First-principles data

## CaRhN (calcium rhodium nitride) [P4/mmm, no. 123], (110) slab, slab thickness = 12.6 Å
PET-MAD-S 1.6 (machine-learned potential) results
surface energy: 0.8 J/m^2

## YCuSi (yttrium copper silicide) [P63/mmc, no. 194], neutral copper vacancy, cell size N_atoms = 24
HSE06 results
density of states within about 0.4 eV of the Fermi energy: 0.255 states/eV per atom

## (11-20) Bi2Sb2Te3 surface [R-3m, no. 166], slab thickness = 8.7 Å
r2SCAN results
mean nearest-neighbour (NN) spacing: 2.891 Å
film thickness t from the outermost nuclear positions: 6.481 Å
shortest interatomic contact: 2.733 Å

## Ca3Y3P3Te2S [Cm]
r2SCAN results
B0: 61 GPa

## CsBeBr3 (cesium beryllium bromide) [Cmc21, no. 36], substitutional tellurium impurity at the bromine site (next to 2 Be), 1-in-18 replacement
PBEsol results
energy of substitution: 2.7 eV

## SnSi6C4Ge3 [P1, no. 1], substitutional aluminum impurity at the silicon site (site 1 of 6), 1-in-18 replacement
r2SCAN+SOC results
remark: doubtful: it includes the strain energy of another functional's geometry
energy of substitution: -1.8 eV

## TaNb2MoS8 (tantalum niobium molybdenum sulfide) [Pmm2, no. 25], neutral sulfur vacancy (site 2 of 4), cell size N_atoms = 24
r2SCAN+D3(BJ) results
mean radial displacement of the defect's first coordination shell (positive outward): 0.131 Å
maximum host-atom displacement Δr_max: 0.374 Å

## YbPd2Si2 (ytterbium palladium silicide) [I4/mmm, no. 139], neutral silicon vacancy, 25-atom supercell, elemental reference states
r2SCAN results
formation energy: 1.9 eV

## Ag7Al [I4/mmm], (100) surface, 4.0 Å film
r2SCAN+SOC results
electron work function: 4.4 eV

## Y3NiCu2Al3 [P-62m], (10-10) surface, 6.0 Å film
LDA results
remark: doubtful
density of states within about 0.2 eV of the Fermi energy: 0.932 states/eV per atom

## Cs2GeAs2 [Ibam, no. 72], substitutional sulfur impurity at the arsenic site, 1-in-12 replacement
PBEsol results
remark: doubtful: the moment doesn't fit the electron count, so bands are partly filled on this k-mesh
net μ_spin per cell: 0.794 Bohr magnetons
largest on-site spin moment: 0.070 Bohr magnetons

## Ca-Rh-Cu compound Ca3RhCu [Pmmn, no. 59], (001) slab, slab thickness = 12.9 Å
SOGGA results
electron work function: 3.2 eV

## Ca-Rh-In compound Ca2RhIn3 [R-3m, no. 166], substitutional strontium impurity at the calcium site, 1-in-8 replacement
r2SCAN results
energy of substitution: 0.2 eV

## Y5Au2Sb (yttrium gold antimonide) [I4/mcm, no. 140], substitutional indium impurity at the gold site, 1-in-8 replacement
BEEF-vdW results
density of states within about 0.4 eV of the Fermi energy: 0.928 states/eV per atom

## InAlPo2 [I4/mcm, no. 140]
PBEsol results
density: 7.565 g/cm³
mean nearest-neighbour (NN) spacing: 2.919 Å
a: 8.483 Å
unit cell dimension c: 6.830 Å
mean interatomic distance between indium and its 10 nearest neighbouring atoms: 3.524 Å

## ScCuSnS3 (scandium copper tin sulfide) [Cmc21, no. 36], (110) slab, slab thickness = 3.6 Å
r2SCAN+SOC results
remark: doubtful: it includes the strain energy of another functional's geometry
surface energy: 0.5 J/m^2

## PNO [Cc], As substituting for N, 12.5% As
r2SCAN+D3(BJ)-ATM results
calculated width of the largest electronic gap close to EF: 3.599 eV
calculated E_gap (HOMO-LUMO): 3.599 eV

## Pt-Au compound PtAu3 [R-3m, no. 166], (11-20) slab, slab thickness = 5.7 Å
r2SCAN results
density of states within about 0.2 eV of the Fermi energy: 0.462 states/eV per atom

## SrRuTeO6 [P312, no. 149], substitutional nitrogen impurity at the oxygen site, 1-in-18 replacement
PBEsol results
net μ_spin per cell: 5 Bohr magnetons
largest on-site spin moment: 1.275 Bohr magnetons

## Ir-Pt-Ga compound Ir3PtGa4 [P4/mmm, no. 123]
r2SCAN results
density of states within about 0.4 eV of the Fermi energy: 0.234 states/eV per atom

## CsHg2TlTe4 (cesium mercury thallium telluride) [I222, no. 23]
PBEsol results
calculated band gap: 0.8 eV

## Li10Ga2SeS7 [Cm, no. 8], small pair separation
PBEsol results
energy of the pair relative to the two isolated defects: -0.022 eV

## InSbS2Se [P21/m], sheet, 1 layer
PBEsol+D3 results
EA: 4.0 eV

## Y-Ni-Al compound YNiAl2 [Cmcm, no. 63]
HSE06 results
density of states within about 0.4 eV of the Fermi energy: 0.352 states/eV per atom

## InVO4-V, substitutional rhenium impurity at the indium site, 1-in-4 replacement
sX-LDA results
remark: doubtful
calculated width of the largest electronic gap close to EF: 0.983 eV

## Ca-Ag-Zn compound Ca3Ag2Zn7 [R-3m, no. 166]
r2SCAN results
density of states within about 0.4 eV of the Fermi energy: 0.441 states/eV per atom

## ZrCuGe2 (zirconium copper germanide) [P4/nmm, no. 129], substitutional arsenic impurity at the germanium site (4-fold site), 1-in-16 replacement
r2SCAN results
energy of substitution: -0.7 eV

## WMo3S7Te [Pm, no. 6], substitutional bismuth impurity at the molybdenum site (site 2 of 3), 1-in-12 replacement
N12 results
remark: doubtful: the moment doesn't fit the electron count, so bands are partly filled on this k-mesh
calculated E_gap (HOMO-LUMO): 0.000 eV

## Hf3Ni4Si4 [Immm], Zr substituting for Hf (6-fold site), 1 in 9
r2SCAN+rVV10 results
density of states within about 0.4 eV of the Fermi energy: 0.342 states/eV per atom

## Rb2Pd3S4 (rubidium palladium sulfide) [Fddd, no. 70], (010) slab, slab thickness = 5.4 Å
r2SCAN results
IP: 3.6 eV

## InGa2As3 [P1], neutral Ga interstitial, 36-atom cell, from the pure elements
PBEsol results
remark: doubtful
formation energy: 2.1 eV

## Ta2BSe2 [R-3m, no. 166], isolated sheet, 1 monolayer
rVV10 results
electron work function: 5.3 eV